Simulation summary

Compound & System & Method & Remark & Oxygen-17 isotropic hyperfine coupling (HFC) [MHz] & Smallest-magnitude ¹⁷O A-tensor principal component [MHz] & Intermediate-magnitude principal value of the ¹⁷O hyperfine tensor [MHz] & Largest-magnitude principal value of the ¹⁷O hyperfine tensor [MHz] \\
\hline
InGaZnO$_4$ quenched into the amorphous state at 270 K ps⁻¹ & O atom (neighbours Ga at 1.86 Å (which has 4 O), In at 2.14 Å (4 O), In at 2.14 Å (5 O); 2.61 Å from the defect) at an O vacancy (charge +1; the missing O was bonded to 2 In, 1 Ga and 1 Zn; nearest metals Ga at 1.9 Å, Zn at 2.0 Å, In at 2.2 Å, In at 2.3 Å and Ga at 3.7 Å) & HSE06 on r²SCAN geometries & not checked against measurements; a learned potential made the glass; it may ionize in a larger cell; this form is never the stable one in HSE06 & -146 & -139 & -142 & -156 \\
amorphous mixed oxide of indium, gallium and zinc in the atomic proportions 1:1:2 & O atom (neighbours Ga at 1.88 Å (which has 4 O), Zn at 1.88 Å (3 O), Zn at 2.02 Å (4 O); 3.17 Å from the defect) at an O vacancy (charge +1; the missing O was bonded to 3 In and 1 Zn; nearest metals In at 2.0 Å, Zn at 2.0 Å, In at 2.4 Å, In at 2.8 Å and Zn at 3.7 Å) & LAK on r²SCAN geometries & not checked against measurements; a learned potential made the glass; this form is never the stable one in HSE06 & -54.3 & -44.5 & -45.0 & -73.5 \\
glassy Ga$_2$O$_3$ & O atom (neighbours Ga at 1.87 Å (which has 4 O), Ga at 1.98 Å (5 O), Ga at 2.10 Å (6 O); 3.21 Å from the defect) at an O vacancy (charge +1; the missing O was bonded to 3 Ga; nearest metals Ga at 1.9 Å, Ga at 2.4 Å, Ga at 3.0 Å, Ga at 3.2 Å and Ga at 3.7 Å) & LAK on r²SCAN geometries & not checked against measurements; a learned potential made the glass; this form is never the stable one in HSE06 & -58.2 & -49.3 & -49.4 & -75.8 \\
amorphous mixed oxide of indium, gallium and zinc in the atomic proportions 1:1:4 & O atom (neighbours Zn at 1.91 Å (which has 4 O), Zn at 1.96 Å (4 O), In at 2.05 Å (3 O); 3.22 Å from the defect) at an O vacancy (charge +1; the missing O was bonded to 1 In and 2 Zn; nearest metals Zn at 1.8 Å, In at 1.9 Å, Zn at 1.9 Å, Zn at 2.9 Å and In at 3.0 Å) & HSE06 on r²SCAN geometries & not checked against measurements; a learned potential made the glass; this form is never the stable one in HSE06 & -21.7 & -4.7 & -5.2 & -55.0 \\
non-crystalline Ga-Zn oxide of metal composition Ga:Zn = 1:5 & O atom (neighbours Zn at 1.94 Å (which has 3 O), Zn at 1.97 Å (4 O), Zn at 2.05 Å (4 O), Zn at 2.14 Å (4 O); 2.52 Å from the defect) at interstitial H (charge 0; as H on metal; nearest metals Zn at 1.7 Å, Zn at 1.7 Å, Zn at 2.4 Å, Ga at 3.0 Å and Ga at 3.3 Å) & HSE06 on r²SCAN geometries & a learned potential made the glass; this form is never the stable one in HSE06 & -33.5 & -2.4 & -3.0 & -94.9 \\
amorphous In-Ga-Zn oxide (In:Ga:Zn = 4:2:3) & O atom (neighbours Zn at 1.89 Å (which has 4 O), Zn at 1.96 Å (4 O), In at 2.19 Å (6 O), In at 2.39 Å (6 O); 2.31 Å from the defect) with the most spin in its sphere at interstitial H (charge 0; as H on metal; nearest metals Zn at 1.8 Å, In at 2.0 Å, Zn at 3.1 Å, In at 3.1 Å and Zn at 3.1 Å) & HSE06 on r²SCAN geometries & a learned potential made the glass; the structure isn't a minimum in HSE06; this form is never the stable one in HSE06 & -27.0 & 17.0 & 17.0 & -117 \\
non-crystalline Ga-Zn oxide of metal composition Ga:Zn = 1:1 & O atom (neighbours Ga at 1.81 Å (which has 4 O), Ga at 1.82 Å (3 O), Zn at 2.00 Å (5 O); 3.13 Å from the defect) at an O vacancy (charge +1; the missing O was bonded to 2 Ga and 1 Zn; nearest metals Ga at 1.9 Å, Zn at 2.2 Å, Ga at 2.9 Å, Ga at 3.0 Å and Ga at 3.6 Å) & DFT (r2SCAN) & not checked against measurements; a learned potential made the glass; this form is never the stable one in HSE06 & -35.5 & -17.2 & -17.5 & -71.9 \\
non-crystalline In-Ga oxide of metal composition In:Ga = 1:5 & O atom (neighbours Ga at 1.83 Å (which has 4 O), Ga at 1.97 Å (5 O), In at 2.11 Å (4 O); 5.81 Å from the defect) at an O vacancy holding one H (charge 0; as H on metal; the missing O was bonded to 3 Ga; nearest metals Ga at 1.8 Å, Ga at 1.8 Å, Ga at 2.4 Å, Ga at 3.4 Å and Ga at 3.5 Å) & LAK on r²SCAN geometries & not checked against measurements; a learned potential made the glass; this form is never the stable one in HSE06 & -54.1 & -41.1 & -41.3 & -79.8 \\
amorphous mixed oxide of indium, gallium and zinc in the atomic proportions 1:4:1 & O atom (neighbours Ga at 1.82 Å (which has 3 O), Ga at 1.99 Å (5 O), In at 2.18 Å (5 O); 5.64 Å from the defect) at an O vacancy holding one H (charge 0; as H on metal; the missing O was bonded to 1 In, 1 Ga and 2 Zn; nearest metals Zn at 1.7 Å, Zn at 1.9 Å, Ga at 2.2 Å, In at 2.4 Å and Ga at 3.5 Å) & LAK on r²SCAN geometries & not checked against measurements; a learned potential made the glass; this form is never the stable one in HSE06 & -51.1 & -34.7 & -35.4 & -83.2 \\
non-crystalline In-Zn oxide of metal composition In:Zn = 1:2 & O atom (neighbours Zn at 1.94 Å (which has 4 O), Zn at 1.94 Å (4 O), Zn at 1.99 Å (4 O), In at 2.35 Å (6 O); 2.37 Å from the defect) with the most spin in its sphere at interstitial H (charge 0; as H on metal; nearest metals Zn at 1.8 Å, Zn at 2.0 Å, In at 2.2 Å, Zn at 3.1 Å and Zn at 3.1 Å) & HSE06 on r²SCAN geometries & a learned potential made the glass; the structure isn't a minimum in HSE06; this form is never the stable one in HSE06 & -31.0 & 7.0 & 7.0 & -106 \\
amorphous In-Ga-Zn oxide (In:Ga:Zn = 1:2:1) & O atom (neighbours Ga at 1.94 Å (which has 5 O), Zn at 2.02 Å (4 O), Ga at 2.03 Å (4 O), In at 2.31 Å (4 O); 1.83 Å from the defect) at an O vacancy holding one H (charge 0; as H on metal; the missing O was bonded to 1 In and 2 Ga; nearest metals In at 1.5 Å, Ga at 1.8 Å, Zn at 2.3 Å, Ga at 2.8 Å and Zn at 3.7 Å) & LAK on r²SCAN geometries & not checked against measurements; a learned potential made the glass; this form is never the stable one in HSE06 & -45.6 & -32.9 & -33.1 & -70.9 \\
non-crystalline In-Ga oxide of metal composition In:Ga = 1:2 & O atom (neighbours Ga at 1.84 Å (which has 5 O), Ga at 1.87 Å (5 O), In at 2.19 Å (6 O); H at 2.29 Å; 2.29 Å from the defect) at interstitial H (charge 0; as H on metal; nearest metals Ga at 2.0 Å, Ga at 2.7 Å, Ga at 2.8 Å, Ga at 3.0 Å and Ga at 3.1 Å) & LAK on r²SCAN geometries & a learned potential made the glass; this form is never the stable one in HSE06 & -23.4 & -14.2 & -14.5 & -41.5 \\
amorphous In-Ga-Zn oxide (In:Ga:Zn = 1:3:6) & O atom (neighbours Ga at 1.89 Å (which has 4 O), Ga at 1.90 Å (3 O), Zn at 2.22 Å (4 O), Zn at 2.32 Å (5 O); 2.78 Å from the defect) at an O vacancy (charge +1; the missing O was bonded to 2 Ga and 1 Zn; nearest metals Ga at 1.8 Å, Zn at 2.2 Å, Ga at 2.3 Å, Zn at 3.1 Å and Ga at 3.1 Å) & LAK on r²SCAN geometries & not checked against measurements; a learned potential made the glass; it may ionize in a larger cell; this form is never the stable one in HSE06 & -84.0 & -72.0 & -72.0 & -109 \\